Formula	Symmetry	System	Theory	Calculated VBM–CBM gap [eV]
V2MoRu3(110) surface	P4/mmm	8.2 Å film	HSE06	0.00
IrCoRhAl4	Amm2	-	HSE06	0.00
Zr3RuFe2(101) surface	P4/mmm	12.0 Å film	HSE06	0.00
SrAuBi(11-20) surface	P6_3mc	4.8 Å film	LDA	0.70
Y5InSe4(100) surface	I4/m	9.2 Å film	HSE06	0.00
AgZn2AlSe4(100) surface	I-42m	14.4 Å film	TM	1.11
Ti4Ru5Ge	P4/mmm	-	HSE06	0.00
TaMo	P4/nmm	(100) surface, 6.4 Å film	HSE12s	0.00